Simulation summary

- CaTa2N2 in P-3m1, no spin: r2SCAN density 10.58 g/cm³, cohesive energy 6.57 eV/atom, states at Fermi level 0.582 per eV per atom
- rhombohedral SrCa3Al6O12 in R3m, rhombohedral: r2SCAN density 2.50 g/cm³, energy above competing phases 56 meV/atom, cohesive energy 6.06 eV/atom